With GGA-PBEsol, we obtain for YCuTl5 [P4/mmm] (using the YCuIn5 cell parameters) (remark: doubtful) a near-Fermi-level density of states (DOS, window half-width ≈ 0.2 eV) of 0.481 states/eV per atom. As measured, Se (P3121) has a band gap of 1.74 eV (hexagonal, 300 K). With rev-vdW-DF2, we obtain for selenium [P3121] (remark: doubtful) a calculated energy band gap of 0.62 eV. With r²SCAN, we obtain for Al6PAs5 [P-4m2] an enthalpy of formation of -0.65 eV atom⁻¹. With optB88-vdW, we obtain for PtSeTe [P-3m1] a near-Fermi-level density of states (DOS, window half-width ≈ 0.2 eV) of 0.394 states/eV per atom.